Calculated properties

Calculations on AgGaZn [P3m1, #156] with DFT-PBEsol yield a lowest optical phonon at the zone centre (negative if imaginary) of 68.97 cm⁻¹.

With DFT-PBEsol, we obtain for C₄HfNZr₄ [I4/mmm, #139] a lowest optical phonon at the zone centre (negative if imaginary) of 107.4 cm⁻¹.

With DFT-PBEsol, we obtain for Y6Sb5Se [C2/m] a lowest optical phonon at the zone centre (negative if imaginary) of 66.51 cm⁻¹.

With SevenNet-l3i5 (machine-learned potential), we obtain for Pd₂Si [P4/nmm, #129] a lowest optical phonon at the zone centre (negative if imaginary) of 66.75 cm⁻¹.